collision theory for hard spheres 5 Å across gives the reaction of AlH(CH3)2 with HCOOH to form AlH(HCOO)(CH3) and CH4 in the gas phase (remark: not checked against measurements; no saddle was found, and the real rate may be far lower) a decadic logarithm of an upper limit on the reaction rate constant in cm³ per molecule per second at 100 °C in the high-pressure limit of -9.4, a decadic logarithm of an upper limit on the reaction rate constant in cm³ per molecule per second at 200 °C in the high-pressure limit of -9.3, a decadic logarithm of an upper limit on the reaction rate constant in cm³ per molecule per second at 300 °C in the high-pressure limit of -9.3 and a decadic logarithm of an upper limit on the reaction rate constant in cm³ per molecule per second at 400 °C in the high-pressure limit of -9.2.
B2GP-PLYP-D3(BJ)//ωB97X-D3(BJ) predicts that gas-phase dissociative attachment (e + SiCl(NH2)2 → NH2⁻ + SiCl(NH2)) (remark: not checked against measurements) has a thermochemical onset at 0 K of 1.87 eV.
a collision-limit estimate on PBE0-D3(BJ) gives the gas-phase reaction [MoCl5]2 → 2 MoCl5 (remark: not checked against measurements; a ground state's spin is unsure; at the collision or kT/h limit) an upper bound on log10(k∞/s⁻¹) at 200 °C of 13.0 and an upper bound on log10(k∞/s⁻¹) at 300 °C of 13.1.
r2SCAN+rVV10 predicts that N substituting for S in an isolated 2H-MoS2 monolayer biaxially compressed by 2% (remark: such values missed their lab check) has a (+/0) CTL above the VBM of -0.25 eV, a donor ionization energy (+/0) of 2.28 eV, a charge-state transition energy E(+1/0) on the absolute vacuum scale of -6.36 eV, an acceptor ionization energy (0/-) of 0.86 eV, a (0/-) CTL below the CBM of 1.17 eV and a charge-state transition energy E(0/-1) on the absolute vacuum scale of -5.24 eV.
transition-state theory on HSE06-D3(BJ)//r2SCAN+rVV10 gives the reaction SiH3Cl → SiH3* + Cl* on dried amorphous SiO2, with strained, exposed Si and 1.4 free OH per nm² (1.45 nm² cell, gas at 10 Pa) (remark: r2SCAN+rVV10 missed its lab check on sticking probabilities; one patch of a glass that a learned potential made; the slab has a lower form) a base-10 logarithm of the per-site net rate in s⁻¹ at 150 °C, assuming no competing reactions of -1.3, a base-10 logarithm of the per-site net rate in s⁻¹ at 250 °C, assuming no competing reactions of -1.0, a base-10 logarithm of the per-site net rate in s⁻¹ at 350 °C, assuming no competing reactions of -0.7 and a base-10 logarithm of the per-site net rate in s⁻¹ at 450 °C, assuming no competing reactions of -0.5.
r2SCAN-D4//ωB97X-D3(BJ) predicts that the reaction TeOF(g) → TeF(g) + O(g) (remark: not checked against measurements) has a bond dissociation energy at 0 K of 4.15 eV.
optB88-vdW//rev-vdW-DF2 gives the splitting of surface-bound Si3H8 into adsorbed SiH3SiHSiH3 and one hydrogen adatom on the silicon-terminated (112) face of tetragonal MoSi2 precovered with 12.1 oxygen atoms per square nanometer (1.24 nm² cell) (remark: the same calculation in rev-vdW-DF2 missed its lab check on clean surfaces' barriers; the surface itself rearranges; the layer has a lower arrangement that the search missed; may include a further rebuilding of the surface) a reaction barrier measured from the adsorbed reactant of 1.32 eV and a reverse activation energy relative to the separately adsorbed products of 1.56 eV.
DFT-PBEsol predicts that rutile-structured TiO2 ((001) film at -3% biaxial strain, space group P42/mnm, the ideal rutile cell's axes a ≤ b) (remark: the same calculation in PBEsol on the r2SCAN+rVV10 structure missed its lab check) has an ε∞,aa of 7.65, an ε^∞_bb of 7.65 and an electronic (ion-clamped) permittivity along c of 8.65.
LAK on r2SCAN geometries gives an H atom (no metal; nearest O at 2.08 and 2.45 Å; H at 0.760 Å) at an O vacancy holding two H (charge +1; as H2; the missing O was bonded to 1 In and 2 Ga; nearest metals Ga at 1.8 Å, In at 2.1 Å, Ga at 3.0 Å, Ga at 3.0 Å and Ga at 3.2 Å) in indium gallium oxide (amorphous, 1 In per 1 Ga) (remark: not checked against measurements; a learned potential made the glass; it may ionize in a larger cell; this form is never the stable one in HSE06) a ¹H a_iso of 76.6 MHz, a smallest-magnitude principal value of the ¹H hyperfine tensor of 74.7 MHz, a principal ¹H hyperfine coupling constant of intermediate magnitude of 75.6 MHz and a principal hyperfine parameter Aii of ¹H (largest in magnitude) of 79.6 MHz.
ωB97X-D3(BJ) gives the transition state of the gas-phase reaction Al(CH3CH(CH3)O)(CH3)2 + cyclo[OSiH2OSiH2OSiH2] → Al(OSiH2OSiH2OSiH2OCH(CH3)2)(CH3)2 (singlet path, step 2 of 2; second reactant: a molecular model of a siloxane ring of three Si; surface modeled: silica) a magnitude of the imaginary vibrational frequency of 80 cm⁻¹ and a sum of Hirshfeld charges on the atoms of the first reactant of 0.10 e.
PBEsol ΔSCF on r2SCAN+rVV10 geometries gives a C atom (bonded to 2 O and C) of intact adsorbed acetic acid on hydroxylated monoclinic ZrO2(-111), with 4.5 bridging OH per nm² (coverage 0.75 per nm²) (remark: its lab check passed, but had no case like this; at best metastable, as a reacted form is lower; a bond of the surface opens; less sure, as electrons probably drifted into a level that the hole pulls down) a C 1s core-electron binding energy (CEBE) from the adsorbate-free substrate's vacuum level on a scale anchored to one measured line of 293.59 eV.
optB88-vdW//r2SCAN+rVV10 gives the reaction O-H* + Ru(EtCp)2 → O-Ru(EtCp)* + EtCpH (Ru(EtCp)2 = bis(ethylcyclopentadienyl)ruthenium) at a full inhibitor layer of (dimethylamino)trimethylsilane (bound by SiMe3(NMe2) + H* → SiC3H9* + C2H7N; 2.5 per nm²) on amorphous-like RuO2 layer on Ru(0001) with 3.8 surface OH per nm² (modelling Ru's native oxide) (1.57 nm² cell) (remark: not checked against measurements; a lower path may exist; a surface atom is drawn up, over an unknown barrier; an unconfirmed saddle; its electronic state is in doubt; one patch of a glass that a learned potential made) an apparent barrier (transition state vs. separated reactants) of 2.29 eV, an activation barrier relative to the adsorbed state of 3.23 eV and a change in transition-state energy on inhibition, inhibited minus uninhibited, most favourable site on each surface of 2.20 eV.
r2SCAN+rVV10 gives (Mg, Zr) co-doped layered hexagonal AlN with 16.7% Mg and 16.7% Zr on the cation sites, layers held flat (stress-free, one quasi-random Al32Mg8Zr8N48 cell) an ECN(Al) of 4.4, a mean interatomic distance from Al to its bonded neighbors of 1.964 Å, an ECN(Mg) of 4.8, a mean interatomic distance from Mg to its bonded neighbors of 2.102 Å, an ECN(Zr) of 4.8 and a mean interatomic distance from Zr to its bonded neighbors of 2.100 Å.
DFT-HSE06 gives Cr_{i} in w-AlN (with the pure elements as reservoirs) (remark: a lower state may be missing; a hybrid suits this metal reservoir poorly; not checked against measurements) a ΔHf (EF = E_VBM + Eg/2) of 6.13 eV, a lowest-formation-energy charge state at midgap of 2 e, a defect formation energy of the +3 charge state for EF at the valence band edge of -1.23 eV, a defect formation energy of the +2 charge state for EF at the valence band edge of 0.53 eV, a defect formation energy of the +1 charge state for EF at the valence band edge of 3.41 eV and a defect formation energy of the 0 charge state for EF at the valence band edge of 7.86 eV.
PBEsol on rescaled r2SCAN geometries (VASP) predicts that Hf_Al at the ISF on the (111) plane in Al [Fm-3m] (remark: not checked against measurements; the reference site may not be converged) has a ΔE_seg (site adjacent to the fault plane, nearest position, negative = segregation favored) of -0.140 eV.
PBE0-D3(BJ)//ωB97X-D3(BJ) gives the CH2F⁻ + CN channel of dissociative attachment to CH2FCN in the gas phase (parent molecule: fluoroacetonitrile) (remark: not checked against measurements) a thermochemical onset at 0 K of 5.04 eV.
DFT-r2SCAN predicts that a Ga atom (neighbours O at 1.88, 1.88, 1.88 and 1.89 Å; nearest metal Ga at 3.12 Å) in gallium zinc oxide (amorphous, 1 Ga per 1 Zn) (defect-free, quenched sample 1) (remark: not checked against measurements; a learned potential made the glass) has an initial-state Ga 1s core-level binding energy shift relative to the Ga average in the defect-free film of 0.32 eV.
optB88-vdW//rev-vdW-DF2 predicts that decomposition of surface-bound cyclo[C(C(CH2)2)CH(O)CHC(CH2)CHCH] to adsorbed cyclo[C(C(CH2)2)CH(O)CHC(CH)CHCH] and adsorbed H over Ru(0001) (remark: the same calculation in rev-vdW-DF2 missed its lab check) has a reaction barrier measured from the adsorbed reactant of 1.12 eV.
DFT-r2SCAN predicts that Pca2₁ ZrO2 with 6.25% Ga on cation sites, compensated by vacancies on 1.56% of O sites ((001) film at -1% biaxial strain, one quasi-random Zr30Ga2O63 cell, single domain, axis 1 the long one and 3 along the polarization as counted from fluorite) (remark: not checked against measurements) has a 33 component of the piezoelectric stress tensor e of -0.73 C/m2, a 31 component of the piezoelectric stress tensor e of -0.91 C/m2, a 32 component of the piezoelectric stress tensor e of -1.93 C/m2, a 15 component of the piezoelectric stress tensor e of -0.11 C/m2 and a 24 component of the piezoelectric stress tensor e of 1.04 C/m2.
r2SCAN on HSE06 geometries gives the V_{Ga}–O_{N} pair in wurtzite GaN (charge +1, spin 3/2, about Cs symmetry, nucleus: Ga with 4 N at 1.93 to 1.95 Å, 1.94 Å from the atom with the most spin, mean of 2 alike) (remark: a state with opposed spins is lower; the ground state is unsure) a ⁶⁹Ga nuclear quadrupole coupling eQV_zz/h of 11.9 MHz and a Voronoi spin population of the atom of -0.006 electrons.
RPBE//rev-vdW-DF2 predicts that the elementary step TaCl5* + SiH3* → TaCl4* + SiH3Cl* on Si-terminated TaSi2(10-12) (remark: this method puts whole depositions too far uphill) has a reaction energy relative to isolated adsorbed species, without coadsorbate interactions of -0.02 eV.
ωB97M(2)//PBE0-D3(BJ) predicts that the gas-phase reaction SiH3N(C(CH3)(NCH(CH3)2))(CH(CH3)2) → HiPr-amd + SiH2 (HiPr-amd: N,N'-diisopropylacetamidine) (remark: the same calculation in ωB97M-V missed its lab check on main-group barriers; the saddle lies below the separated products) has an enthalpy of activation at 298 K for a single step of 145.6 kJ/mol.
r2SCAN+rVV10 predicts that the fluorinated (110) surface of rutile SnO2 bearing 4.7 terminal and 4.7 bridging F atoms per nm², following uptake of 3.1 HF molecules per nm² (1.29 nm² cell) (remark: a rebuilt layer, which a real surface needn't reach; sensitive to the slab's thickness) has a vacuum potential energy step change from the unmodified surface, relative to the deep-slab potential of -0.07 eV.
transition-state theory on ωB97M(2)//PBE0-D3(BJ) gives the gas-phase reaction WOF4 + NH3 → WOF3(NH2) + HF (remark: not checked against measurements; the barrier from the reactants' complex may be much higher) a log10 of the pseudo-first-order rate coefficient (s⁻¹) at 200 °C under 100 Pa of the co-reactant of -5.5, a log10 of the pseudo-first-order rate coefficient (s⁻¹) at 300 °C under 100 Pa of the co-reactant of -4.0 and a log10 of the pseudo-first-order rate coefficient (s⁻¹) at 400 °C under 100 Pa of the co-reactant of -3.0.